## Fr2NbSeBr5 (space group I4mm)
r2SCAN results
conduction-band effective mass: 1.72 mₑ

## Ba2AuP (space group R3m, rhombohedral)
r2SCAN results
conduction-band effective mass: 0.44 mₑ

## half-Heusler TiCoAs
r2SCAN results
conduction-band effective mass: 2.61 mₑ

## Sr3SSe2 (space group P-3m1)
r2SCAN results
conduction-band effective mass: 0.40 mₑ